- ZrTiAuN (Cmcm): DFT-r2SCAN mean Bader basin volume (Zr) 13.2 Å³, mean Bader basin volume (Ti) 10.1 Å³, mean Bader basin volume (Au) 23.1 Å³, mean Bader basin volume (N) 12.0 Å³